DFT results

We ran r2SCAN+SOC on a neutral Pd-on-Pt antisite defect in Cu6PdPt (P4/mmm) (32-atom cell) and found that its near-Fermi-level density of states (DOS, window half-width ≈ 0.4 eV) is 0.389 states/eV per atom. We ran DFT (PBEsol) on HgGeSe(11-20) (P3m1) (5.9 Å film) and found that its IP is 4.34 eV. When Ti4P5 (I4/m) is calculated with DFT (PBEsol), the volume is 16.0 Å^3/atom. When neutral H at an interstitial site in Hf6O (P-31m) (28-atom cell) is calculated with r2SCAN meta-GGA, the near-Fermi-level density of states (DOS, window half-width ≈ 0.4 eV) is 0.566 states/eV per atom. When Ga8Pt5NiSr2 (I4/mmm) (close pair) is calculated with HSE06 hybrid DFT (remark: doubtful: it includes the strain energy of another functional's geometry), the pairwise interaction energy ΔE_int (positive = repulsive) is 0.160 eV. When a Re-for-Ga substitution in Heusler GaMnCo2 (Fm-3m) (25% Re) is calculated with DFT-LDA, the near-Fermi-level density of states (DOS, window half-width ≈ 0.4 eV) is 0.708 states/eV per atom, the DOS spin polarization near E_F is 20.06 %, the net magnetic moment of the simulation cell (spin only) is 19.71 Bohr magnetons and the maximum spin magnetic moment on a single atom is 3.102 Bohr magnetons. We ran r2SCAN meta-GGA on BeCd3TeSe3 (R3m) and found that its electron effective mass is 0.14 m_0. We ran rev-vdW-DF2 on a Ga-for-Sn substitution (site 2 of 2) in Sn2NbZrS8 (Pm) (1 in 8) and found that its near-Fermi-level density of states (DOS, window half-width ≈ 0.4 eV) is 0.200 states/eV per atom. When MoW4Nb (Amm2) is calculated with PET-OMat-S (machine-learned potential), the formation energy from the elements is -0.05 eV/atom. When SnZnCs2Te4(100) (I-42m) (9.0 Å film) is calculated with r2SCAN+SOC (remark: doubtful: it includes the strain energy of another functional's geometry), the surface energy γ is 0.19 J/m2. We ran PET-OMat-S (machine-learned potential) on La4InGa2 (R-3m) and found that its bulk modulus is 41 GPa. When a thin film exposing the (100) face of Sn4CaSe6 (about 9 Å thick (on the ordered crystal's own axes), with Te for the outermost Se) is calculated with HSE06 hybrid DFT, the theoretical energy gap is 0.00 eV.